Computed values

* α-quartz SiO2(0001) with 9.7 geminal silanols per nm², then modified (added HF: 0.7 per nm²), recoil ejection of H2O from the surface, kick along the outward normal to the group H2O as a whole, which has no covalent bonds to the surface and whose O lies 0.68 Å below the highest atom, 1.44 nm² cell at 0 K, one trajectory after a recoil of 0.7894 eV: r2SCAN molecular dynamics (remark: may be off, as the trajectory didn't conserve energy well) attractive force drawing H2O back to the surface after 17.8 fs 0.30 eV/Å, attractive force drawing H2O back to the surface after 37.3 fs 0.33 eV/Å, attractive force drawing H2O back to the surface after 61.3 fs 0.27 eV/Å, attractive force drawing H2O back to the surface after 88.3 fs 0.16 eV/Å
* an O vacancy near the interface of amorphous La2O3 on amorphous SiO2, 0.3 Å into the amorphous SiO2 from interface 1, at a site bonded to 2 La + 1 Si: HSE (remark: one site in one model; a metastable level; this method missed its lab check) vertical trap level ET − EV(a-La2O3) for charge +1 → 0 3.77 eV, E_rel (q: +1 → 0, after the vertical transition) 1.60 eV, vertical trap level ET − EV(a-La2O3) for charge 0 → +1 0.63 eV, E_rel (q: 0 → +1, after the vertical transition) 1.55 eV, ΔQ (+1/0) 4.7 amu^½ Å
* O vacancy occupied by a single H atom in amorphous In-Sn-Zn-O (In:Sn:Zn = 1:1:1), average over sites: r²SCAN (remark: a learned potential made the glass; not checked against measurements; the RPA puts such levels lower in energy; some of its traps are shallow in r2SCAN, and may ionise in a larger cell; at some sites another trap is over 1 eV lower) (+/-) level's depth below the conduction band minimum -1.07 eV, depth of the ε(+1/-1) transition level below the CBM, after any downhill hop at each charge -1.23 eV
* gaseous InMe(dmae), name: (2-dimethylaminoethoxo)(methyl)indium: binary-encounter-Bethe (BEB) theory on G0W0 levels//ωB97X-D3(BJ) (remark: not checked against measurements) total cross section for ionization by electron impact at 8 eV 0.244 Å², total cross section for ionization by electron impact at 10 eV 0.849 Å², total cross section for ionization by electron impact at 12 eV 1.92 Å², total cross section for ionization by electron impact at 15 eV 4.09 Å², total cross section for ionization by electron impact at 20 eV 8.91 Å², total cross section for ionization by electron impact at 30 eV 16.1 Å²
* amorphous SiO2 capped with amorphous Hf0.5Zr0.5O2, O atom (bonded to 1 Zr at 2.05 Å and 2 Hf at 2.11 to 2.13 Å; 5.1 Å from the defect's centre; 2.8 Å into the amorphous Hf0.5Zr0.5O2 from the interface) at an O vacancy (charge 0; 5.6 Å into the amorphous Hf0.5Zr0.5O2 from the interface) in a stack: HSE06 ΔSCF (remark: atoms' shifts narrowly missed their lab check; one small model of the interface; includes a wider rearrangement of the stack) ΔBE (O 1s, same atom, with defect minus without) 0.14 eV
* PtAl2 [#225], vacancy-mediated nickel diffusion, substitutional on the Al site, paired with an Al vacancy, chemical potentials limited by the elemental phases or spontaneous vacancy formation, competing compounds neglected: RPBE on r2SCAN geometries (remark: the same calculation in r2SCAN missed its lab check; diffusion in real samples may be far faster) Ea for diffusion, equilibrium cv, Pt-rich 1.57 eV, Ea for diffusion, equilibrium cv, Al-rich 2.89 eV
* splitting of surface-bound SiH3Cl into adsorbed SiH3 and one chlorine adatom on the silicon-terminated (112) face of tetragonal MoSi2 precovered with 5.6 iodine atoms per square nanometer, 1.24 nm² of surface per periodic cell: harmonic transition-state theory on rev-vdW-DF2 (remark: this method missed its lab check on clean surfaces' barriers; the surface itself rearranges; the barrier may be too high, as the path starts above the reactants' lowest state; the layer rearranges into a higher form than its reference, and a lower one may exist; the search may have missed a lower arrangement of the layer) log10(k1/s⁻¹), forward step, T = 200 °C -4.2, log10(k1/s⁻¹), forward step, T = 300 °C -1.6, log10(k1/s⁻¹), forward step, T = 400 °C 0.3, 300 °C reverse rate constant per site at unit coverages, log10(k/s⁻¹) 2.0
* Ni(PF3)* dissociation to Ni* + PF3* over Al-terminated Ni2Al3(10-11): rev-vdW-DF2 (remark: this method puts whole depositions too far uphill; an adsorbate has partly split) reaction energy with each species adsorbed separately -0.16 eV
* bare rutile TiO2(110), recoil ejection of O from the surface, kick along the outward normal to the O atom, which has 2 O-Ti bonds to the surface and is outermost, 1.15 nm² cell at 0 K: HSE06 on r2SCAN geometries (remark: not checked against measurements) energy to remove a neutral O atom to infinity without relaxation 8.02 eV
* amorphous In-Ga-Zn oxide (In:Ga:Zn = 2:3:1), 13 non-hydroxyl O atoms (those within 4 Å of the defect) at interstitial H (charge +1; as a hydroxyl; nearest metals Ga at 2.5 Å, Ga at 2.6 Å, Ga at 2.6 Å, Zn at 2.7 Å and In at 2.8 Å): r²SCAN (remark: not checked against measurements; a learned potential made the glass; without the cell's charged background, about 0.2 eV higher per unit of positive charge) mean O 1s ΔBE (initial state, same atoms, defective minus defect-free) 0.13 eV
* gas-phase ligand-exchange reaction NbHCl4 + AlH3 → NbH2Cl3 + AlH2Cl: PW6B95-D3(BJ)//ωB97X-D3(BJ) (remark: not checked against measurements) heat of reaction ΔH at 298 K -28.5 kJ/mol
* a single Al adatom at a B step (with a triangular microfacet), with Ni in every second site of its edge, of Al(111): GGA-PBEsol (remark: the same calculation in r2SCAN+rVV10 missed its lab check on barriers; a lower route may have been missed; the adatom is metastable, as it's lower once it enters or rearranges the surface; the clean slab's structure differs between functionals; the added element's arrangement is assumed) barrier to adatom hopping along the ascending step edge, on the lower terrace side 0.766 eV